DFT results

At the r²SCAN level, C3Hf2V (110) (I4/mmm) (9.0-Å-thick slab) shows a work function Φ of 3.7 eV.
At the PBEsol level, CoFeSb2Ti2 (110) (I-42d) (4.1-Å-thick slab) shows a net magnetization of 0.2 Bohr magnetons per atom.
At the HSE06 level, CuNi3Pd (Cmcm) (remark: doubtful) shows a formation enthalpy of -0.1 eV atom⁻¹.
According to r²SCAN, V_Pt⁰ (site 1 of 3) in Mg4Pt5Y (P4/mmm) (calculated in a cell of 40 atoms) has a D(E) averaged from about 0.4 eV below to about 0.4 eV above EF of 0.311 states/eV per atom.
According to PBEsol+DMFT, Cu_Ag in AgCo4Ta (F-43m) (1 in every 4 substituted) has a largest long-lived d-shell local moment in the paramagnetic state of 0.445 μ_B and a largest instantaneous d-shell magnetic moment of 1.494 μ_B.
At the r2SCAN+SOC level, a neutral Sr vacancy in SrAu2Al2 (P4/nmm) (40-atom cell) shows a D(E) averaged from about 0.4 eV below to about 0.4 eV above EF of 0.460 states/eV per atom.
At the TPSSh level, a neutral Br vacancy (site 2 of 2) in Ti2HgBr4 (C2/m) (28-atom cell) shows a net spin magnetization integrated over the cell of 1 μ_B and a maximum local spin moment of 0.552 μ_B.
At the WC level, a 2D sheet of Se10Sn4V (C2/m) (1 monolayer) shows a D(E) averaged from about 0.2 eV below to about 0.2 eV above EF of 0.328 states/eV per atom, a spin polarization around the Fermi energy of 54.39 % and a maximum local spin moment of 1.045 μ_B.
At the PBEsol+D3 level, Al2Ga2Mg (100) (I4/mmm) (4.1-Å-thick slab) (remark: doubtful) shows a D(E) averaged from about 0.2 eV below to about 0.2 eV above EF of 0.408 states/eV per atom.
At the HSE06 level, As_P (site 2 of 5) in Al5InP5Sb (Cm) (1 in every 15 substituted) shows a calculated max. energy gap near EF of 1.407 eV and a calculated energy of the lowest unoccupied state relative to the highest occupied state of 1.407 eV.
According to PBEsol, Ga_Ge in Ca2Ge3Pt (P6/mmm) (1 in every 12 substituted) has a substitution energy E_sub of 0.2 eV.
At the PBEsol level, Ni2SnY2 (010) (Immm) (5.6-Å-thick slab) shows a D(E) averaged from about 0.2 eV below to about 0.2 eV above EF of 0.753 states/eV per atom.
At the HSE06 level, a thin film exposing the (001) face of Al8Ir2Rh (about 11 Å thick, orientation given in the ordered crystal's axes, with platinum in place of the outermost aluminum) shows a D(E) averaged from about 0.2 eV below to about 0.2 eV above EF of 0.350 states/eV per atom.
According to r²SCAN, FeIr2Ni8 (110) (C2/m) (3.4-Å-thick slab) (remark: doubtful) has an E_surf of 2.7 J/m2.
According to r²SCAN, a (001)-oriented surface of aluminum (Al) (P4132) (6.9-Å-thick slab) has a work function Φ of 4.2 eV. Measurements on Al (fcc, Fm-3m) find a work function of 4.41 eV ((001) face).
At the SOGGA level, Ti_Ca in CaCo3Ga2 (P6/mmm) (1 in every 6 substituted) shows a D(E) averaged from about 0.4 eV below to about 0.4 eV above EF of 1.106 states/eV per atom, a spin polarization around the Fermi energy of -47.86 %, a net spin magnetization integrated over the cell of 11.94 μ_B and a maximum local spin moment of 1.000 μ_B.